Cu3Se2 [Cmm2, No. 35], ε_biax = -3.6% in the (001) plane, all other strains zero / PBEsol / density of states within about 0.2 eV of the Fermi energy: 0.769 states/eV per atom
LaLuO3 [R-3c] / MS2 (remark: without LO-TO splitting) / highest optical phonon frequency at Γ: 653 cm-1
ZrMoO5 [Pm, No. 6] / HSE06@PBE / theoretical Eg (direct): 2.883 eV
ordered Sc0.5Al0.5N [P3m1, No. 156], ε_biax = +3% in the (0001) plane, all other strains zero / PBEsol / direction-averaged optical dielectric constant: 6.040